Calculated properties

According to DFT (LDA), C at the B position (CB) in Co3GdB2 [P6/mmm] (x_C = 25%) (remark: doubtful) has a DOS near EF (about ±0.4 eV) of 0.471 states/eV per atom, a total spin moment ms of the cell of 0.039 μ_B, a maximum site-projected spin moment of 6.855 μ_B and a spin polarization near the Fermi level of 5.16 %.

According to DFT-PBEsol, tetraindium tritelluride [R-3m] has a DOS near EF (about ±0.4 eV) of 0.419 states/eV per atom.

At the DFT-r2SCAN level, Sn5Li2 [P4/mbm] (remark: doubtful) shows a DOS near EF (about ±0.4 eV) of 0.315 states/eV per atom.

According to DFT-PBE, TiHf2C3 [P-3m1] has a DOS near EF (about ±0.4 eV) of 0.152 states/eV per atom.

At the DFT (LDA) level, a neutral Ti vacancy (next to 6 N) in Ti5CN4 [C2/m] (30-atom cell) shows a DOS near EF (about ±0.4 eV) of 0.310 states/eV per atom.

According to vdW-DF-cx, ReMo3S8 [Pmm2] has a DOS near EF (about ±0.4 eV) of 0.240 states/eV per atom.

At the DFT (LDA) level, Fe5Mn [P-3m1] shows a DOS near EF (about ±0.4 eV) of 1.275 states/eV per atom, a spin polarization near the Fermi level of 39.41 % and a maximum site-projected spin moment of 2.064 μ_B.

At the DFT-PBEsol level, Sc4CN3 [Pm-3m] shows a DOS near EF (about ±0.4 eV) of 0.247 states/eV per atom, a Hill-averaged shear modulus GH of 139.9 GPa, a Hill Young's modulus EH of 340.2 GPa, a maximum phonon frequency at Γ (simulation cell) of 535.3 1/cm, a formation energy referenced to the Fm-3m phases of ScN and ScC of 22.03 meV atom⁻¹ and an isotropic Poisson ratio (VRH) of 0.215.